Calculated properties

| Crystal | Symmetry | Case | Method | Remark | Result |
|---|---|---|---|---|---|
| β-Si3N4 | - | As_{Si} defect, total magnetic moment 0 μB for q = -1 and 1 μB for q = -2 | HISS | it has rearranged away from the named sites; one charge is never the lowest (negative U) | mass-weighted atomic displacement between the relaxed -1 and -2 charge states 3.44 amu^½ Å; maximum ionic displacement between the -1 and -2 charge states 0.36 angstrom |
| monoclinic HfO2 | P21/c | C_{O} defect, at the O site with 3 Hf neighbors (average distance 2.08 Å), spin moment 1 μB in the +5 charge state and 0 μB in the +4 charge state | DFT-HSE06 | it has rearranged away from the named sites; one charge is never the lowest (negative U) | mass-weighted atomic displacement between the relaxed +5 and +4 charge states 12.10 amu^½ Å; maximum ionic displacement between the +5 and +4 charge states 2.40 angstrom |